Q: What does r2SCAN+rVV10 give for MgBe2F6 (magnesium beryllium fluoride) [P-31m, no. 162]?
A: The calculated smallest direct gap is 9.649 eV.

Q: What does DFT-HSE06 give for AgAlSnTe4 (silver aluminum tin telluride) [I-4, no. 82]?
A: The calculated smallest direct gap is 1.608 eV.

Q: What does r2SCAN+D3(BJ)-ATM give for Na2YKI5Br [P1] (on the lattice of Na2YAgI5Br)?
A: The calculated smallest direct gap is 3.886 eV.

Q: What does MVS give for Mg2SiO4 [Fddd, no. 70]?
A: The calculated smallest direct gap is 5.474 eV.
Experimentally, Mg2SiO4 (forsterite, olivine, Pnma) has a band gap of 8.8 eV (approximate).

Q: What does DFT-HSE06 give for YSc3O6 (yttrium scandium oxide) [R-3, no. 148]?
A: The calculated smallest direct gap is 5.955 eV.

Q: What does HLE17 give for ordered Ga0.5Al0.5N [R3m, no. 160] (+2% isotropic strain within the (0001) plane)?
A: The calculated smallest direct gap is 2.993 eV.

Task: estimate the DFT-HSE06 result for RbYSSe [R3m, no. 160].
Answer: calculated smallest direct gap 3.764 eV

Task: estimate the WC result for AuSbSe2 [R-3m, no. 166] (remark: doubtful: the gap is so narrow that the bands may be crossed or inverted).
Answer: calculated smallest direct gap 1.182 eV

Task: estimate the r2SCAN0 result for ordered ScInSe2.5S0.5 [Cm, no. 8] (in the Y2In2Se5S lattice).
Answer: calculated smallest direct gap 2.019 eV

Task: estimate the mBEEF result for ordered Cd0.75Hg0.25Se [R3m, no. 160].
Answer: calculated smallest direct gap 0.475 eV

Task: estimate the MN12-SX result for Sc2SiGeO7 [Cm, no. 8].
Answer: calculated smallest direct gap 6.685 eV

Task: estimate the GW (G0W0@r2SCAN) result for In2GaP3 [I-4m2] (at 2 GPa).
Answer: calculated smallest direct gap 1.825 eV